Computed values

Formula  Space group  Case  Functional  Remark  Result  lab value
LiFeTiO₄  Imma, #74  -  r2SCAN+U  -  density 3.91 g/cm³; energy above competing phases 36 meV/atom  -
RbMg₆Se₆Br  Imm2, #44  -  r2SCANh  -  volume 28 Å³ per atom  -
Re₂Rh₂Ir  Cmcm, #63  -  r2SCAN meta-GGA  -  shear modulus 190 GPa; Young's modulus 485 GPa  -
Ti₃Fe₉Si₄  I4/mmm, #139  -  r2SCAN meta-GGA  -  density 7.10 g/cm³; energy above competing phases 44 meV/atom; cohesive energy 5.07 eV/atom; states at Fermi level 0.27 per eV per atom  -
NaSrIn8  P4/mmm  -  r2SCAN meta-GGA  -  density 5.91 g/cm³; energy above competing phases -2 meV/atom; cohesive energy 2.49 eV/atom; states at Fermi level 0.28 per eV per atom  -
LaPt₂Al₃  C2/m, #12  temperature: 1600  PET-MAD, by classical dynamics at 300 K  -  linear thermal expansion at 300 K in dynamics under a universal potential 12.3 10⁻⁶/K  -
UAuP  P6₃/mmc, #194  -  DFT (PBE)  -  largest atomic moment 2.34 μB; magnetisation 0.00 T; size of the spin polarisation at Fermi level 0.0 %; lead of parallel spins over the best other order -20 meV per magnetic atom  -
CoNbF₆  Fm-3m, #225  -  DFT (PBE)  -  density 3.35 g/cm³; energy above competing phases 90 meV/atom; cohesive energy 4.94 eV/atom  -
Li₂SiP₂  I-42d, #122  -  r2SCAN meta-GGA  -  magnetic moment 0.0 μB per atom  -
VOF  Pna2₁, #33  -  r2SCANh  -  theoretical band gap 1.1 eV  -
Ti₃Co₂₀B₆  Fm-3m, #225  -  r2SCAN meta-GGA  the magnetic order is undecided  largest atomic moment 1.52 μB; magnetisation 0.96 T; size of the spin polarisation at Fermi level 24 %  Ti3Co20B6 (phase not stated): saturation moment per atom = 0.469 μB (4.2 K, at 1.8 T)
NiMn₂F₆  C2/c, #15  -  r2SCAN+U  -  theoretical least direct gap 4.01 eV  -